DFT results

SevenNet-0 (machine-learned potential) predicts that monoclinic SrLiAgAlSe4 [C2] has a SrAg$_2$AlSe$_4$–SrLi$_2$AlSe$_4$ mixing energy (I222 endmembers as reference) of -2.095 meV/atom.